First-principles data

| Formula | Space group | Case | Theory | Electron affinity [eV] |
|---|---|---|---|---|
| YInN2 | I4_1/amd, no. 141 | (001)-oriented surface, 11.6 Å thick | WC | 3.6 |